- Ti4GeSi (P4/mcc), (101) surface, 7.7 Å film: r²SCAN work function φ 3.61 eV
- FrCdP (P4/nmm): r²SCAN volume per atom 31.7 Å3/atom
- PdIn2 (I4/mcm), neutral N interstitial, 24-atom cell, In-rich: optB88-vdW (remark: doubtful: it includes the strain energy of another functional's geometry) formation enthalpy 1.04 eV
- niobium selenide (NbSe) (P-6m2, hexagonal): r²SCAN volume per atom 17.8 Å3/atom